Computed values

When Bi₃AsTe₆ (No. 160) is calculated with r2SCAN, the density is 7.04 g/cm³, the decomposition energy (negative if stable) is 26 meV atom⁻¹ and the cohesive energy per atom is 2.51 eV/atom.